- LiGaH4 (space group No. 63): r²SCAN+rVV10 Brillouin figure (n⁷p²/ρv)_max 424.5 10⁻⁹ m² s/kg, pressure coefficient of the mean refractive index 33.68 10⁻³ per GPa, stress-optical constant C_max 4.41 per TPa, largest longitudinal-mode acousto-optic figure of merit 18.5 10⁻¹⁵ s³/kg
- CaBeSi (space group No. 187): r²SCAN with the coupling to phonons r2SCAN Sommerfeld coefficient 3.46 mJ/(mol K²)
- LiMnSe2 (space group No. 164): r2SCAN meta-GGA density ρ 4.81 g/cc, energy above the convex hull of competing phases 10 meV atom⁻¹, cohesive energy (E_coh) 3.48 eV per atom, DOS(E_F) 0.43 per eV per atom
- alpha-BiB3O6 (space group No. 5): r2SCAN meta-GGA static relative permittivity 8.6 [measured: static permittivity = 13.8 (α, single crystal, 298 K, eps33 component, constant stress, impedance method)]
- BaHf(BO3)2 (space group No. 148): r²SCAN, fully quasi-harmonic orientationally averaged coefficient of linear thermal expansion α_L at room temperature from fully quasiharmonic r²SCAN calculations 4.6 ppm/°C
- LuIn2Ga3O9 (space group P63cm), temperature: 300: Boltzmann equation in PET-MAD, on a structure that the potential relaxed and DFT didn't relative coherence contribution to the lattice thermal conductivity at room temperature (BTE, machine-learned potential) 5 %, four-phonon scattering fraction for heat-carrying phonons at room temperature (BTE, MLIP) 5 %, mean free path above which phonons carry half of the heat at room temperature (Boltzmann transport, machine-learned potential) 86.4 nm
- NaLaOsH6 (space group No. 216): r2SCAN meta-GGA formation energy -0.59 eV per atom
- KB5C (space group No. 99): r2SCAN meta-GGA (remark: without LO-TO splitting) highest phonon wavenumber at q = 0 (without LO–TO splitting) 1263 1/cm
- ZrBe2H (space group No. 187): r2SCAN meta-GGA formation energy -0.32 eV per atom
- Cs2NaNbS4 (space group No. 121): r²SCAN+rVV10 static relative permittivity 7.4
- Ca4Ru7Sb6 (space group No. 229): r2SCAN meta-GGA calculated VBM–CBM gap 0.00 eV
- PrPd4Ag5 (space group No. 123): r2SCAN meta-GGA shear modulus 39 GPa, Young's modulus 106 GPa
- CsHg2Cl5 (space group No. 157): r²SCAN+rVV10 density ρ 4.85 g/cc, energy above the convex hull of competing phases 70 meV atom⁻¹, cohesive energy (E_coh) 2.29 eV per atom
- YRu2OsB2 (space group No. 65): r²SCAN, from the optical spectrum Drude plasma frequency 4.46 eV
- RaPb2As2 (space group No. 166): r²SCAN+rVV10 density ρ 8.04 g/cc, energy above the convex hull of competing phases -87 meV atom⁻¹, cohesive energy (E_coh) 3.43 eV per atom
- NaLi2Zn3Sb3 (space group P3m1): r2SCAN meta-GGA V/N 21.3 Å³ per atom